Relaxed structures from a DFT study of interstitial Ge near the interface of HfO2/SiO2 on Si0.75Ge0.25(001) strained to Si

They can include metastable forms and reference structures, such as a clean host or a free molecule. Learned potentials proposed many of the starting structures, and made any amorphous part.

A periodic cell (Ge23H4Hf33O130Si100, charge +1, net moment 1 μB), relaxed in r2SCAN:
290
Lattice="10.8885 0 0 0 10.8885 0 1.0626 -0.3853 38.1647" pbc="T T T"
O 2.872 2.75 0.03
Si 4.035 3.899 0.126
O 8.214 8.211 0.057
Si 9.431 9.291 0.098
Si 4.051 9.398 0.246
Si 1.595 1.773 0.283
Si 7.192 6.989 0.346
Si 1.964 7.057 0.254
Si 7.527 1.848 0.44
Si 9.177 3.616 0.463
Si 0.151 8.13 1.38
Ge 2.817 0.083 1.501
Si 5.706 2.895 1.502
Si 8.576 0.096 1.569
Si 3.048 5.48 1.573
Ge 5.581 8.182 1.583
Ge 8.317 5.427 1.717
Ge 0.085 2.778 1.756
Si 4.322 1.51 2.807
Si 1.392 9.514 2.817
Ge 7.095 9.609 2.857
Ge 1.567 4.224 3.006
Si 4.359 6.739 3.008
Si 9.811 6.817 2.96
Si 6.928 4.125 3.123
Si 9.788 1.312 3.172
Si 5.781 0.22 4.117
Si 2.724 8.013 4.057
Si 8.351 2.728 4.431
Ge 2.968 2.752 4.358
Si 0.208 5.528 4.443
Ge 8.411 8.197 4.354
Si 5.649 5.491 4.518
Si 3.826 9.964 4.536
Si 0.284 10.835 4.457
Si 1.654 1.336 5.806
Si 6.975 1.383 5.794
Si 4.271 4.126 5.804
Si 9.755 4.101 5.799
Si 7.065 6.838 5.829
Si 1.58 6.88 5.78
Si 9.754 9.549 5.784
Ge 4.348 9.575 6.676
Ge 8.379 0.019 7.171
Si 0.25 2.734 7.166
Ge 5.611 2.747 7.187
Ge 2.937 5.51 7.191
Si 8.436 5.488 7.196
Ge 11.086 8.19 7.193
Si 2.86 0.237 7.538
Si 5.865 8.036 7.483
Si 9.759 1.398 8.564
Si 1.561 4.132 8.581
Ge 7.018 4.143 8.584
Si 9.75 6.828 8.634
Si 4.31 6.763 8.699
Ge 1.508 9.556 8.701
Si 7.118 9.587 8.712
Si 4.342 1.515 8.777
Si 11.004 0.042 10.024
Si 5.722 0.066 10.03
Ge 8.379 2.723 9.995
Si 2.959 2.904 10.031
Si 11.113 5.471 9.988
Si 5.662 5.442 10.06
Ge 2.976 8.188 10.06
Si 8.443 8.204 10.054
Si 1.573 1.432 11.2
Si 9.72 4.138 11.333
Si 1.568 6.811 11.406
Si 7.015 6.855 11.359
Si 4.396 9.59 11.364
Si 7.035 1.376 11.48
Si 4.33 4.151 11.504
Si 9.72 9.57 11.485
Ge 2.979 0.137 12.576
Ge 11.065 2.685 12.608
Ge 8.359 5.493 12.758
Si 2.985 5.572 12.807
Ge 5.704 8.216 12.819
Si 11.128 8.195 12.775
Si 8.343 0 12.897
Si 5.684 2.742 12.858
Si 1.679 9.616 13.946
Ge 1.569 4.088 13.956
Si 9.789 1.343 14.136
Si 4.307 1.342 14.161
Si 7.009 4.127 14.231
Si 9.761 6.862 14.153
Si 4.252 6.947 14.261
Ge 7.039 9.546 14.435
Si 2.649 2.515 15.297
Si 10.937 5.229 15.316
Si 0.559 0.185 15.366
Si 8.729 2.987 15.39
Si 3.276 8.789 15.437
Si 5.847 5.775 15.509
Si 5.066 10.438 15.499
Si 8.261 7.848 15.689
O 1.584 1.382 15.805
O 9.836 4.115 15.869
O 7.071 6.765 15.943
H 0.835 5.844 16.404
O 3.073 3.331 16.626
O 8.172 2.197 16.701
O 11.188 10.235 16.751
H 5.317 -0.006 16.898
O 5.1 5.42 16.908
O 2.467 8.632 16.88
O 8.911 8.097 17.17
Si 1.27 9.354 17.738
O 6.46 3.555 18.063
Si 7.843 2.72 18.203
Si 2.588 3.39 18.173
O 10.026 5.905 18.174
O 1.058 3.971 18.261
Si 5.304 4.659 18.315
Si 9.784 7.491 18.41
O 11.217 8.242 18.435
O 9.213 3.468 18.688
O 2.692 1.904 18.769
O 3.817 4.236 18.84
Si 10.493 4.489 18.842
O 1.969 10.267 18.866
O 7.42 1.498 19.14
O 5.953 5.589 19.466
Si 2.07 0.761 19.713
O 8.981 7.718 19.82
O 0.566 1.282 20.056
O 6.665 10.054 20.139
Si 7.527 0.529 20.419
O 10.725 4.747 20.404
O 9.128 0.253 20.576
Si 6.383 5.186 20.981
O 2.934 0.561 21.052
Si 10.382 1.027 21.214
O 7.825 4.521 21.237
Si 9.182 7.983 21.413
Hf 5.99 8.792 21.479
O 5.276 4.148 21.59
O 6.382 6.656 21.683
O 10.357 8.948 21.741
O 7.08 1.187 21.814
O 3.239 5.741 21.814
Hf 9.702 4.452 22.006
O 4.139 8.214 22.033
O 10.017 2.408 22.058
O 7.846 8.57 22.235
O 2.843 3.124 22.322
Si 3.877 4.35 22.345
O 9.312 6.573 22.261
O 1.538 7.685 22.297
O 11.032 0.27 22.491
Si 3 7.169 22.519
O 5.373 10.27 22.733
Hf 3.145 1.019 22.965
O 11.284 4.805 23.304
Hf 0.684 9.22 23.28
O 2.573 9.937 23.448
Hf 7.569 6.629 23.508
Hf 6.569 0.832 23.699
O 4.9 1.952 23.745
O 1.577 1.798 23.891
O 3.828 4.586 24.002
O 6.459 4.993 23.969
Hf 10.421 1.521 24.115
O 8.849 4.848 24.11
O 8.396 1.968 24.162
O 3.333 7.191 24.195
O 5.865 7.603 24.201
Hf 1.835 3.813 24.325
Hf 4.424 9.176 24.28
O 11.454 7.809 24.809
Hf 10.42 6.017 24.889
O 10.619 10.579 24.88
O 8.726 7.443 24.95
O 6.207 10.127 25.044
Hf 5.025 5.905 25.132
O 3.704 0.325 25.203
Hf 7.49 3.59 25.163
O 10.984 3.062 25.406
O 1.369 5.462 25.624
O 6.571 1.65 25.707
Hf 4.533 2.186 25.878
O 2.705 2.992 26.049
O 5.576 3.995 26.079
Hf 2.145 7.299 26.155
O 3.703 8.757 26.181
O 6.691 6.246 26.467
O 3.749 6.005 26.656
O 8.585 9.748 26.674
O 9.775 5.967 26.761
Hf 6.801 -0.272 26.908
Hf 8.281 7.567 26.938
Hf 10.503 10.398 26.931
O 1.436 0.755 26.989
O 1.263 9.099 27.011
Hf 3.002 10.457 27.047
O 7.983 3.734 27.055
O 9.905 1.431 27.167
Hf 0.92 2.694 27.296
O 4.675 0.864 27.5
O 6.48 8.782 27.699
Hf 6.493 4.89 28.036
O 1.933 6.883 28.216
O 9.956 7.92 28.167
O 7.253 1.101 28.342
O 10.373 3.883 28.348
Hf 8.86 2.467 28.516
O 2.22 3.767 28.462
O 4.884 3.635 28.588
Hf 3.36 5.447 28.632
O 8.004 6.147 28.697
Hf 9.935 5.824 28.889
O 5.207 6.356 28.994
O 2.75 9.697 29.005
O 10.599 10.31 29.015
Hf 0.817 8.487 29.11
Hf 5.579 1.85 29.335
O 0.904 1.836 29.489
O 7.278 3.439 29.542
Hf 5.749 8.297 29.526
O 5.389 10.447 29.795
O 3.71 1.474 30.039
Hf 2.338 2.936 30.332
O 11.055 6.905 30.251
O 9.256 1.853 30.418
O 2.888 5.083 30.522
O 7.366 8.184 30.505
Hf 10.877 0.461 30.723
Hf 3.588 10.331 30.654
O 9.514 4.637 30.869
O 4.381 8.435 31.026
O 0.901 9.331 31.02
O 5.834 2.461 31.367
Hf 7.908 3.207 31.525
O 1.924 0.822 31.743
O 1.034 3.653 31.785
Si 10.555 4.47 32.08
Si 7.69 8.373 32.074
O 3.477 3.342 32.204
O 7.051 4.895 32.198
Hf 11.141 7.825 32.248
O 9.149 7.806 32.343
O 9.858 0.065 32.42
O 2.37 7.176 32.393
O 7.439 9.917 32.462
Si 4.808 2.558 32.63
Hf 2.49 5.148 32.585
O 7.779 1.677 32.777
O 11.211 5.775 32.757
O 3.191 9.8 32.839
O 6.475 7.556 32.885
O 4.239 1.081 33.026
Si 8.385 0.216 33.059
Si 2.725 0.436 33.125
O 4.699 5.905 33.075
Hf 4.034 7.917 33.08
O 9.731 3.55 33.179
Si 6.349 5.903 33.209
O 5.427 3.284 33.955
O 11.19 8.689 34.038
O 1.903 0.742 34.449
O 2.406 5.159 34.556
O 7.163 5.8 34.627
O 8.239 0.039 34.689
Si 9.956 3.407 34.831
O 3.397 7.579 34.952
O 11.48 2.858 35.181
O 3.462 2.518 35.447
O 8.765 2.492 35.397
O 9.63 4.887 35.381
O 9.238 7.437 35.357
Si 1.93 1.942 35.542
Si 5.087 2.779 35.472
Si 10.737 8.11 35.455
Si 8.473 6.025 35.564
Si 2.414 6.42 35.558
Si 7.783 1.224 35.682
O 6.17 1.556 35.663
O 11.8 6.961 35.869
O 5.406 3.818 36.695
O 10.776 9.217 36.682
O 1.827 1.283 37.027
O 2.832 5.847 37.036
O 7.873 5.935 37.08
O 8.118 0.771 37.196
H 5.769 9.569 37.201
H 10.765 3.694 37.329
O 3.985 7.918 37.975

A periodic cell (Ge23H4Hf33O130Si100, charge -1, net moment 1 μB), relaxed in r2SCAN:
290
Lattice="10.8885 0 0 0 10.8885 0 1.0626 -0.3853 38.1647" pbc="T T T"
O 8.205 8.186 0.053
Si 4.004 3.943 0.158
Si 9.386 9.302 0.167
Si 1.589 1.786 0.296
Si 1.938 7.09 0.293
Si 4.037 9.399 0.264
Si 7.164 6.986 0.39
Si 7.476 1.849 0.477
Si 9.142 3.596 0.484
Si 0.149 8.173 1.435
Ge 2.807 0.094 1.503
Si 5.661 2.919 1.506
Si 8.461 0.08 1.636
Si 3.013 5.522 1.623
Ge 5.545 8.176 1.619
Ge 8.302 5.422 1.732
Ge 0.06 2.761 1.761
Si 4.284 1.527 2.795
Si 1.439 9.527 2.873
Ge 1.519 4.237 3.007
Si 9.783 6.833 2.974
Ge 6.969 9.618 2.962
Si 6.912 4.112 3.129
Si 4.322 6.777 3.087
Si 9.74 1.303 3.175
Si 5.556 0.189 4.197
Si 2.786 8.126 4.217
Ge 2.924 2.765 4.338
Si 0.261 -0.039 4.445
Si 8.308 2.697 4.443
Si 0.167 5.525 4.449
Ge 8.371 8.193 4.375
Si 5.644 5.478 4.521
Si 3.647 10.06 5.074
Si 6.923 1.3 5.787
Si 1.562 1.4 5.788
Si 4.265 4.104 5.791
Si 9.718 4.088 5.791
Si 1.567 6.848 5.768
Si 7.082 6.781 5.846
Si 9.763 9.531 5.779
Ge 5.231 10.046 6.825
Ge 8.396 -0.014 7.172
Si 2.905 0.124 7.199
Ge 5.613 2.72 7.165
Si 0.206 2.766 7.16
Ge 2.933 5.484 7.174
Si 8.44 5.45 7.197
Ge 11.08 8.145 7.179
Si 5.92 7.932 7.482
Si 9.789 1.365 8.549
Ge 1.608 9.54 8.549
Si 4.32 1.357 8.617
Si 1.579 4.096 8.567
Ge 7.023 4.097 8.569
Si 9.771 6.778 8.63
Si 4.344 6.721 8.657
Si 7.197 9.466 8.719
Si 5.756 -0.003 9.937
Si 11.104 -0.005 9.937
Si 3.008 2.818 9.941
Ge 8.394 2.673 9.975
Si 5.678 5.403 10.036
Si 11.148 5.433 9.973
Ge 3.01 8.167 9.984
Si 8.526 8.156 10.083
Si 1.62 1.396 11.156
Si 9.744 4.096 11.303
Si 7.048 6.81 11.333
Si 4.432 9.557 11.307
Si 7.039 1.312 11.433
Si 1.613 6.793 11.363
Si 4.359 4.08 11.45
Si 9.824 9.54 11.451
Ge 3.023 0.099 12.54
Ge 11.1 2.641 12.566
Ge 8.39 5.452 12.733
Si 8.396 -0.039 12.836
Si 5.715 2.693 12.825
Si 3.028 5.525 12.752
Ge 5.729 8.178 12.774
Si 11.195 8.163 12.765
Ge 1.603 4.053 13.914
Si 1.738 9.585 13.937
Si 4.344 1.304 14.138
Si 9.821 1.306 14.102
Si 9.8 6.827 14.123
Si 7.039 4.082 14.201
Si 4.284 6.908 14.223
Ge 7.084 9.508 14.376
Si 0.601 0.162 15.333
Si 2.681 2.484 15.261
Si 10.968 5.186 15.277
Si 8.764 2.954 15.358
Si 3.332 8.758 15.423
Si 5.888 5.745 15.468
Si 5.122 10.4 15.466
Si 8.292 7.816 15.647
O 1.61 1.366 15.803
O 9.87 4.078 15.868
O 7.109 6.73 15.941
H 0.854 5.792 16.382
O 3.099 3.3 16.608
O 8.211 2.18 16.697
O 11.229 10.223 16.74
H 5.385 -0.049 16.869
O 5.14 5.396 16.885
O 2.522 8.622 16.889
O 8.934 8.077 17.151
Si 1.309 9.339 17.712
Si 2.62 3.37 18.144
O 6.5 3.546 18.085
Si 7.882 2.708 18.183
O 10.051 5.896 18.188
O 1.093 3.958 18.273
Si 5.332 4.646 18.287
Si 9.813 7.488 18.38
O 11.248 8.232 18.425
O 9.245 3.452 18.703
O 2.711 1.893 18.775
O 3.85 4.212 18.823
Si 10.524 4.476 18.827
O 1.98 10.248 18.878
O 7.462 1.49 19.14
O 5.957 5.58 19.461
Si 2.079 0.748 19.7
O 9.017 7.725 19.81
O 0.575 1.274 20.059
O 6.674 10.061 20.152
Si 7.539 0.536 20.422
O 10.744 4.732 20.404
O 9.134 0.246 20.619
Si 6.381 5.182 20.971
O 2.932 0.564 21.058
Si 10.398 1.028 21.221
O 7.825 4.529 21.257
Si 9.195 7.981 21.4
Hf 5.994 8.789 21.471
O 5.276 4.15 21.6
O 6.372 6.652 21.682
O 7.076 1.201 21.813
O 3.241 5.75 21.824
O 10.351 8.955 21.773
Hf 9.715 4.457 21.991
O 4.14 8.224 22.046
O 10.03 2.409 22.069
O 7.848 8.557 22.223
O 2.838 3.135 22.332
O 9.324 6.573 22.258
O 1.54 7.692 22.313
Si 3.878 4.357 22.35
O 11.059 0.279 22.502
Si 3.003 7.178 22.53
O 5.391 10.265 22.737
Hf 3.136 1.028 22.961
O 11.284 4.811 23.313
Hf 0.687 9.23 23.294
Hf 7.573 6.626 23.495
O 2.581 9.944 23.459
Hf 6.57 0.841 23.696
O 4.896 1.953 23.742
O 1.581 1.811 23.907
O 3.829 4.593 24.009
O 6.458 4.999 23.978
Hf 10.425 1.534 24.12
O 8.849 4.857 24.119
O 8.399 1.974 24.168
O 3.336 7.198 24.206
O 5.87 7.607 24.203
Hf 1.835 3.824 24.337
Hf 4.432 9.183 24.283
O 11.452 7.822 24.824
Hf 10.417 6.028 24.894
O 8.718 7.449 24.949
O 10.618 10.591 24.89
Hf 5.027 5.916 25.141
O 6.206 10.14 25.053
O 3.703 0.337 25.215
Hf 7.492 3.599 25.168
O 10.983 3.07 25.418
O 1.367 5.475 25.631
O 6.569 1.663 25.707
Hf 4.53 2.194 25.879
O 2.706 3.005 26.061
O 5.576 4.005 26.086
Hf 2.146 7.311 26.17
O 3.702 8.769 26.188
O 6.685 6.266 26.477
O 3.748 6.016 26.664
O 8.583 9.764 26.679
O 9.774 5.989 26.766
Hf 6.8 -0.251 26.917
Hf 8.28 7.581 26.941
Hf 10.502 10.411 26.947
O 1.435 0.767 26.996
O 1.265 9.114 27.024
O 7.982 3.754 27.059
Hf 3.001 10.469 27.059
O 9.902 1.444 27.182
Hf 0.92 2.706 27.314
O 4.677 0.881 27.506
O 6.472 8.808 27.709
Hf 6.492 4.908 28.044
O 1.937 6.903 28.228
O 9.955 7.943 28.171
O 7.249 1.126 28.348
O 10.372 3.906 28.351
Hf 8.859 2.488 28.531
O 2.218 3.786 28.471
O 4.883 3.663 28.598
Hf 3.362 5.461 28.65
O 8.003 6.17 28.699
Hf 9.934 5.845 28.905
O 5.207 6.378 29.002
O 2.747 9.723 29.023
O 10.596 10.329 29.025
Hf 0.813 8.505 29.133
Hf 5.575 1.875 29.352
O 0.896 1.858 29.488
O 7.277 3.465 29.547
Hf 5.737 8.32 29.539
O 5.392 10.483 29.811
O 3.701 1.504 30.034
Hf 2.325 2.96 30.35
O 11.052 6.924 30.257
O 9.257 1.88 30.423
O 2.882 5.101 30.531
O 7.353 8.196 30.512
Hf 10.87 0.483 30.739
Hf 3.591 10.363 30.674
O 9.507 4.669 30.867
O 4.373 8.465 31.032
O 0.878 9.353 31.038
O 5.815 2.506 31.37
Hf 7.898 3.242 31.544
O 1.914 0.849 31.738
O 1.015 3.679 31.791
Si 10.539 4.499 32.091
Si 7.677 8.389 32.084
O 3.458 3.363 32.216
O 7.034 4.929 32.198
O 9.137 7.821 32.337
Hf 11.13 7.859 32.294
O 9.841 0.092 32.424
O 2.357 7.201 32.4
O 7.431 9.936 32.455
Si 4.796 2.587 32.646
Hf 2.477 5.173 32.614
O 7.757 1.691 32.752
O 11.198 5.802 32.764
O 3.17 9.825 32.839
O 6.46 7.579 32.894
O 4.231 1.094 32.995
Si 8.365 0.239 33.068
Si 2.712 0.465 33.131
O 4.682 5.932 33.079
Hf 4.015 7.94 33.111
O 9.699 3.582 33.175
Si 6.333 5.925 33.228
O 5.415 3.31 33.963
O 11.144 8.728 34.066
O 1.882 0.772 34.441
O 2.393 5.197 34.567
O 7.144 5.82 34.635
O 8.201 0.068 34.687
Si 9.932 3.431 34.846
O 3.37 7.602 34.956
O 11.462 2.882 35.154
O 3.44 2.548 35.407
O 8.734 2.509 35.37
O 9.603 4.915 35.375
O 9.205 7.461 35.355
Si 5.064 2.817 35.5
Si 10.696 8.145 35.501
Si 1.911 1.968 35.554
Si 8.446 6.049 35.599
Si 2.387 6.447 35.596
Si 7.756 1.246 35.705
O 6.145 1.586 35.66
O 11.768 6.985 35.849
O 5.373 3.864 36.7
O 10.74 9.231 36.728
O 1.818 1.3 37.017
O 2.792 5.876 37.058
O 7.84 5.953 37.096
O 8.106 0.787 37.197
H 5.771 9.547 37.211
H 10.693 3.644 37.321
O 3.969 7.926 37.954
O 3.894 2.417 38.153

A periodic cell (Ge23H4Hf33O130Si100), relaxed in r2SCAN:
290
Lattice="10.8885 0 0 0 10.8885 0 1.0626 -0.3853 38.1647" pbc="T T T"
O 2.87 2.666 0.04
O 8.334 8.119 0.088
Si 4.066 3.772 0.193
Si 9.533 9.224 0.151
Si 1.587 1.701 0.312
Si 2.027 6.996 0.275
Si 4.082 9.352 0.26
Si 7.229 6.963 0.373
Si 7.54 1.77 0.463
Si 9.162 3.56 0.475
Ge 2.815 0.005 1.518
Si 0.26 8.077 1.471
Si 8.641 0.041 1.553
Si 5.7 2.709 1.601
Si 3.1 5.414 1.581
Ge 5.616 8.159 1.606
Ge 8.304 5.368 1.726
Ge 0.086 2.743 1.763
Ge 7.164 9.585 2.841
Si 4.297 1.304 2.918
Si 1.487 9.499 2.938
Ge 1.595 4.174 3.002
Si 4.338 6.731 3.028
Si 9.836 6.74 2.953
Si 6.916 4.054 3.121
Si 9.783 1.284 3.18
Si 5.741 -0.038 4.214
Si 2.816 8.056 4.233
Ge 8.451 8.139 4.327
Ge 2.967 2.694 4.369
Si 8.317 2.676 4.438
Si 0.206 5.454 4.44
Si 5.653 5.453 4.488
Si 0.271 10.829 4.48
Si 4.658 9.01 5.218
Si 6.912 1.325 5.793
Si 1.549 1.408 5.818
Si 4.254 4.118 5.786
Si 9.72 4.067 5.792
Si 1.536 6.831 5.77
Si 7.115 6.756 5.782
Si 9.74 9.526 5.78
Ge 4.855 10.6 6.884
Si 5.756 8.058 7.139
Ge 8.361 0.01 7.154
Ge 5.58 2.766 7.195
Si 11.081 2.752 7.184
Ge 2.888 5.481 7.169
Si 8.445 5.457 7.181
Ge 11.068 8.173 7.181
Si 2.691 0.376 7.527
Si 4.294 6.834 8.54
Si 9.722 1.387 8.555
Si 1.504 4.156 8.585
Ge 6.993 4.167 8.579
Si 9.698 6.849 8.62
Ge 1.494 9.578 8.643
Si 6.939 9.589 8.553
Si 4.204 1.609 8.797
Si 10.987 0.042 9.994
Si 5.647 0.111 9.966
Ge 8.342 2.73 9.979
Si 5.618 5.528 9.979
Si 11.066 5.509 9.976
Ge 2.969 8.211 9.981
Si 8.331 8.247 9.962
Si 2.892 2.998 10.081
Si 1.527 1.46 11.182
Si 9.681 4.159 11.31
Si 6.973 6.893 11.317
Si 4.357 9.621 11.32
Si 6.969 1.4 11.444
Si 1.542 6.862 11.36
Si 9.641 9.597 11.417
Si 4.293 4.258 11.477
Ge 2.933 0.157 12.542
Ge 11.026 2.714 12.594
Ge 8.31 5.522 12.718
Si 11.071 8.238 12.716
Si 5.635 2.8 12.808
Si 2.943 5.642 12.796
Ge 5.666 8.252 12.785
Si 8.292 0.032 12.856
Ge 1.536 4.13 13.931
Si 1.623 9.649 13.915
Si 4.263 1.384 14.108
Si 9.738 1.371 14.109
Si 9.719 6.894 14.106
Si 6.965 4.159 14.2
Si 4.217 6.998 14.249
Ge 7 9.582 14.407
Si 0.517 0.225 15.339
Si 2.614 2.549 15.262
Si 10.889 5.263 15.277
Si 8.685 3.02 15.36
Si 3.239 8.841 15.404
Si 5.817 5.811 15.484
Si 5.027 10.49 15.458
Si 8.229 7.88 15.657
O 1.541 1.425 15.782
O 9.79 4.151 15.849
O 7.043 6.797 15.93
H 0.77 5.884 16.376
O 3.062 3.34 16.607
O 8.143 2.231 16.686
O 11.158 10.285 16.742
H 5.27 0.053 16.858
O 5.093 5.441 16.898
O 2.44 8.681 16.859
O 8.885 8.11 17.15
Si 1.242 9.395 17.712
Si 2.578 3.41 18.147
O 6.444 3.572 18.086
Si 7.832 2.742 18.189
O 1.047 3.992 18.244
O 10.013 5.931 18.184
Si 5.289 4.684 18.302
Si 9.764 7.52 18.387
O 11.192 8.28 18.416
O 9.203 3.488 18.68
O 2.681 1.93 18.767
O 3.801 4.258 18.825
Si 10.484 4.507 18.824
O 1.941 10.292 18.861
O 7.429 1.515 19.137
O 5.932 5.611 19.465
Si 2.059 0.783 19.701
O 8.971 7.747 19.811
O 0.561 1.311 20.064
O 6.664 10.071 20.14
Si 7.526 0.548 20.413
O 10.723 4.747 20.395
O 9.125 0.263 20.586
O 2.926 0.577 21.043
Si 6.38 5.196 20.97
Si 10.38 1.039 21.217
O 7.824 4.534 21.231
Si 9.18 7.993 21.403
Hf 5.994 8.799 21.469
O 5.279 4.155 21.589
O 6.382 6.663 21.684
O 10.356 8.951 21.749
O 7.076 1.203 21.811
O 3.242 5.749 21.815
Hf 9.705 4.462 21.994
O 4.146 8.221 22.045
O 10.014 2.416 22.07
O 7.844 8.578 22.234
O 2.847 3.132 22.324
Si 3.882 4.358 22.344
O 9.311 6.58 22.252
O 1.544 7.692 22.299
O 11.032 0.276 22.492
Si 3.005 7.176 22.523
O 5.379 10.273 22.731
Hf 3.148 1.022 22.953
O 11.287 4.807 23.303
Hf 0.687 9.226 23.281
O 2.578 9.944 23.446
Hf 7.573 6.63 23.504
Hf 6.574 0.835 23.696
O 4.902 1.951 23.747
O 1.583 1.799 23.889
O 3.833 4.593 24.001
O 6.465 4.993 23.97
Hf 10.427 1.525 24.117
O 8.853 4.851 24.11
O 8.402 1.967 24.167
O 3.336 7.194 24.199
O 5.871 7.601 24.211
Hf 1.842 3.814 24.324
Hf 4.432 9.179 24.279
O 11.459 7.811 24.811
Hf 10.426 6.017 24.889
O 10.628 10.581 24.883
O 8.73 7.44 24.952
O 6.22 10.126 25.041
Hf 5.034 5.904 25.137
O 3.717 0.318 25.21
Hf 7.497 3.591 25.165
O 10.994 3.061 25.41
O 1.376 5.463 25.622
O 6.577 1.649 25.707
Hf 4.54 2.178 25.883
O 2.714 2.991 26.046
O 5.583 3.991 26.08
Hf 2.153 7.297 26.156
O 3.714 8.753 26.183
O 6.702 6.238 26.474
O 3.755 6.001 26.657
O 8.598 9.743 26.679
O 9.785 5.965 26.763
Hf 8.292 7.56 26.943
Hf 10.517 10.394 26.935
Hf 6.812 10.613 26.908
O 1.452 0.75 26.99
O 1.275 9.093 27.017
O 7.993 3.727 27.058
Hf 3.016 10.449 27.056
O 9.92 1.427 27.172
Hf 0.934 2.688 27.301
O 4.691 0.854 27.505
O 6.49 8.78 27.701
Hf 6.506 4.881 28.042
O 1.946 6.879 28.219
O 9.965 7.912 28.176
O 7.268 1.096 28.342
O 10.387 3.879 28.349
Hf 8.874 2.461 28.524
O 2.237 3.761 28.461
O 4.902 3.625 28.594
Hf 3.372 5.443 28.636
O 8.016 6.138 28.703
Hf 9.948 5.817 28.899
O 5.219 6.35 28.994
O 2.765 9.691 29.013
O 10.616 10.303 29.017
Hf 0.829 8.478 29.119
Hf 5.598 1.842 29.349
O 0.923 1.831 29.487
Hf 5.763 8.29 29.533
O 7.295 3.431 29.551
O 5.409 10.442 29.804
O 3.727 1.466 30.039
Hf 2.358 2.93 30.336
O 11.072 6.893 30.254
O 9.278 1.844 30.418
O 2.907 5.071 30.523
O 7.381 8.166 30.507
Hf 10.899 0.453 30.727
Hf 3.607 10.323 30.666
O 9.534 4.626 30.877
O 4.398 8.427 31.029
O 0.914 9.319 31.026
O 5.851 2.454 31.381
Hf 7.928 3.196 31.541
O 1.943 0.809 31.742
O 1.053 3.64 31.788
Si 10.574 4.456 32.092
Si 7.71 8.358 32.077
O 3.5 3.332 32.206
O 7.071 4.882 32.21
O 9.17 7.793 32.339
Hf 11.163 7.817 32.269
O 9.881 0.05 32.415
O 2.39 7.163 32.397
O 7.462 9.905 32.453
Hf 2.511 5.135 32.595
Si 4.827 2.549 32.65
O 7.803 1.656 32.773
O 11.233 5.762 32.764
O 3.205 9.787 32.842
O 6.497 7.544 32.889
O 4.254 1.065 33.02
Si 8.409 0.197 33.061
Si 2.74 0.424 33.131
O 4.721 5.895 33.074
Hf 4.049 7.902 33.097
O 9.75 3.534 33.187
Si 6.37 5.892 33.223
O 5.436 3.265 33.983
O 11.207 8.672 34.055
O 1.914 0.726 34.449
O 2.45 5.124 34.556
O 7.18 5.792 34.637
O 8.274 0.009 34.685
Si 9.971 3.383 34.849
O 3.413 7.548 34.954
O 11.498 2.834 35.187
O 8.777 2.459 35.39
O 9.635 4.864 35.387
O 9.261 7.421 35.359
O 3.48 2.48 35.461
Si 5.109 2.727 35.503
Si 10.767 8.075 35.477
O 6.186 1.49 35.627
Si 1.944 1.91 35.566
Si 8.49 6.013 35.585
Si 2.439 6.38 35.572
Si 7.802 1.184 35.688
O 11.813 6.896 35.833
O 10.856 9.15 36.719
O 5.459 3.711 36.757
O 1.835 1.229 37.032
O 2.843 5.811 37.043
O 7.887 5.94 37.091
O 8.124 0.733 37.196
H 5.775 9.557 37.215
H 10.732 3.621 37.327
O 4.053 7.842 37.958
